{"formula": "Si4Se5S", "sg": "C2/m", "xc": "r2SCAN-L", "average DOS within approximately ±0.2 eV of the Fermi level [states/eV per atom]": 0.248}